First-principles data

Compound & Space group & Case & Theory & Remark & Result \\
\hline
monoclinic ordered Mg$_{0.25}$Hg$_{0.75}$S & C2/m & - & SG4 & - & calculated E$_g$ (direct) 0.864 eV \\
monoclinic C$_4$H$_4$O$_2$ & P2$_1$ & - & SOGGA11 & - & average electron effective mass 2.47 m₀ \\
tetragonal MgCu$_2$Ga & I$\bar{4}$m2 & - & DFT (r2SCAN) & doubtful & ρ$_{calc}$ 6.579 g/cc \\
cubic Mg$_2$Sc$_6$O & Fm$\bar{3}$m & 4.5 GPa & DFT-LDA & - & average volume per atom 18.4 Å³ per atom \\
AgSnTlS3 & Cmcm & -0.8% biaxial strain in the (001) plane & DFT (PBEsol) & - & E$_{onset}$ (α = 10 μm⁻¹) 1.378 eV; reflectance at 589 nm 45.87 %; index of refraction n for 589 nm light 4.541; index of refraction n for 193 nm light 1.371; optical constant k at λ = 193 nm 1.954 \\
triclinic C$_{14}$H$_{12}$Br$_4$ & P$\bar{1}$ & - & rVV10 & doubtful & directionally averaged hole effective mass (harmonic mean) 1.631 m₀ \\
tetragonal Zr$_2$PdSi$_2$ & P4/mbm & - & DFT (PBEsol) & - & formation energy from the elements -1.00 eV/atom \\
triclinic ordered Rb$_{0.5}$Li$_{0.5}$HBrCl & P1 & - & PET-MAD-S 1.6 (machine-learned potential) & - & Voigt–Reuss–Hill shear modulus 6.30 GPa; Hill-averaged Young's modulus 16.11 GPa; highest Γ-point phonon frequency of the simulation cell 1485 cm^-1; relative energy taking the C2 atomic ordering with 67% unlike-species pairs as zero 2.015 meV atom⁻¹; Poisson's ratio (Hill) 0.278; polycrystalline longitudinal elastic wave velocity v$_l$ 2.785 km/s \\
TiTaCo3Cu & R3m & - & hybrid DFT (HSE06) & doubtful: it includes the strain energy of another functional's geometry & formation energy from the elements 0.29 eV/atom \\
Ag2BiScSe4 & Amm2 & - & DFT (r2SCAN) & - & average electron effective mass 0.50 m₀ \\
monoclinic Lu$_2$AlNbO$_7$ & Cm & (001)-plane biaxial strain: +0.8% & HSE06@PBE & - & calculated E$_g$ (direct) 6.301 eV \\
tetragonal Pd$_5$Cu$_4$ & I4/mmm & - & DFT-LDA & doubtful: it includes the strain energy of another functional's geometry & formation energy from the elements -0.05 eV/atom \\
CuGaSe2 & Ibam & - & DFT-LDA & - & average electron effective mass 0.43 m₀ \\
hexagonal ZnWN$_2$ & P6$_3$/mmc & - & DFT (PBEsol) & without LO-TO splitting & top zone-centre optical mode 728 cm^-1 \\
rhombohedral Mg$_4$Rh$_2$IrAu & R$\bar{3}$m & - & SevenNet-0 (machine-learned potential) & - & average volume per atom 15.7 Å³ per atom \\
rhombohedral Al$_2$Pt$_3$Cu$_2$ & R3m & - & EAM (force field) & doubtful: it relaxed to a cell whose proportions differ from the given one's by over 8% & lowest optical-branch frequency at the BZ center (negative for an imaginary mode) 30.49 cm^-1 \\
rhombohedral Li$_7$TaO$_6$ & R3 & +1% (10$\bar{1}$0) biaxial strain, out-of-plane dimension fixed & DFT (PBEsol) & - & directionally averaged hole effective mass (harmonic mean) 1.161 m₀; strain energy per atom 0.947 meV atom⁻¹; mean in-plane stress (negative in compression) 2.298 GPa \\
cubic ScNiCoGe & F$\bar{4}$3m & 15 GPa & DFT (r2SCAN) & - & average volume per atom 12.1 Å³ per atom \\
monoclinic PNbO$_4$ & C2/c & - & DFT (r2SCAN) & - & average volume per atom 14.4 Å³ per atom \\
monoclinic Cu$_3$AlGa$_2$Te$_6$ & Cm & Cm-ordered, unlike-pair fraction 33% & DFT (PBEsol) & - & formation energy from the elements -0.18 eV/atom \\
orthorhombic RuRhCo & Pmm2 & - & DFT (PBEsol) & - & formation energy from the elements 0.10 eV/atom \\
MgZnPI & Pmm2 & - & DFT (r2SCAN) & - & calculated band gap 1.84 eV \\
trigonal ordered ZrSe$_{1.6}$Te$_{0.4}$ & P3m1 & -3% (0001) biaxial strain, out-of-plane dimension fixed & hybrid DFT (HSE06) & - & electronic DOS in a window of about ±0.4 eV centered on the Fermi energy 0.160 states/eV per atom \\
orthorhombic TiPt$_3$Ag$_2$ & Cmmm & - & BEEF-vdW & - & electronic DOS in a window of about ±0.2 eV centered on the Fermi energy 0.456 states/eV per atom \\
tetragonal strontium metaplumbate (SrPbO$_3$) & I4/mcm & - & SevenNet-0 (machine-learned potential) & without LO-TO splitting & top zone-centre optical mode 591 cm^-1 \\
tetragonal Sc$_2$Pb & P4/nmm & at the lattice parameters of Sc$_2$Sb & DFT (PBEsol) & - & electronic DOS in a window of about ±0.2 eV centered on the Fermi energy 0.700 states/eV per atom \\
tetragonal ordered Cs$_{0.25}$K$_{0.25}$Na$_{0.5}$MgP & I4mm & - & PET-OMAD-S (machine-learned potential) & - & Voigt–Reuss–Hill shear modulus 14.64 GPa; Hill-averaged Young's modulus 36.73 GPa; stiffness matrix element C11 64.41 GPa; stiffness matrix element C12 14.84 GPa; stiffness matrix element C13 14.66 GPa; stiffness matrix element C33 26.57 GPa \\
Cs2NaSmCl6 & Fm-3m & at 8 GPa & DFT (r2SCAN) & - & average volume per atom 25.7 Å³ per atom \\
triclinic AlBrI$_2$ & P$\bar{1}$ & 4 GPa & HSE06+D3 & - & a-axis length 6.640 Å; cell parameter along the b axis 6.821 Å; c lattice constant 7.392 Å; ρ$_{calc}$ 4.782 g/cc; mean distance to the closest neighbouring atom 2.376 Å \\
rhombohedral Sr$_2$HfPbO$_6$ & R3 & - & hybrid DFT (HSE06) & - & calculated band gap 3.95 eV \\
orthorhombic Hf$_3$Ti$_2$In$_3$ & Immm & - & DFT (r2SCAN) & - & K$_0$ 111 GPa \\
cubic Pb$_3$WO$_6$ & Fm$\bar{3}$m & 3 GPa & DFT (PBEsol) & - & average volume per atom 15.4 Å³ per atom \\